Calculated properties

Formula; System; Method; Remark; Log10 of the rate constant of crossing the barrier in s⁻¹ (400 °C); Log10 of the rate constant of crossing the barrier in s⁻¹ (600 °C); Log10 of the rate constant of crossing the barrier in s⁻¹ (800 °C); Log10 of the rate constant of crossing the barrier in s⁻¹ (1000 °C)
H-covered Si(001)-2×1, strained by +3.0% in its plane; reaction H* + H* → H2(g) (recombinative desorption) with one atom from each of two neighbouring top atoms that aren't dimerised (SiH-H and SiH-H), 2.51 nm² cell; transition-state theory on r2SCAN+rVV10; "this method missed its lab check on barriers; a lower path may exist"; -4.5; 0.1; 3.0; 5.0